{"compound": "Si: silicon with 1 B and 1 C added, in charge state +1, structure 4c7b35", "method": "PBEsol", "energy from the start [eV]": -0.40}